Simulation summary

aqueous-phase reaction between Si(OH)$_{2}$(NH$_{2}$)$_{2}$ and H$_{2}$O$_{2}$ forming NH$_{3}$ and Si(OH)$_{2}$(NH$_{2}$)(OOH), pure water as a continuum only, non-dissociated solutes at 1 mol/L by ωB97M-V/SMD//B3LYP-D4 (remark: checked against only a few measurements) -> Gibbs free energy of reaction at 25 °C -27.3 kJ/mol, electronic energy of reaction -28.4 kJ/mol
amorphous In-Ga-Zn oxide (In:Ga:Zn = 1:2:1), O atom (bonded to 1 In, 2 Ga and 1 Zn; 3.47 Å from the defect) at interstitial H (charge +1; as a hydroxyl; nearest metals Ga at 2.4 Å, Zn at 2.6 Å, Ga at 2.7 Å, Ga at 3.3 Å and In at 3.4 Å) by HSE06 on r2SCAN geometries (remark: such values missed their lab check; a learned potential made the glass) -> C_Q (e²qQ/h) of ¹⁷O 2.80 MHz
hexagonal Ta$_{5}$N$_{6}$ [#193], point defect Pt$_{i}$ by RPBE on r2SCAN geometries (remark: not checked against measurements) -> solution energy of Pt relative to bulk Pt 5.30 eV
fluorinated bixbyite Y$_{2}$O$_{3}$(111) at a bridging F coverage of 3.1 nm⁻², reacted hexafluoroacetylacetone (enol) (split into C5HF6O2 (on Y) and H (on O)), surface coverage 0.52 nm⁻² by r2SCAN on r2SCAN+rVV10 geometries (remark: other products may be lower) -> adsorbate-induced vacuum level shift relative to the adsorbate-free surface 0.12 eV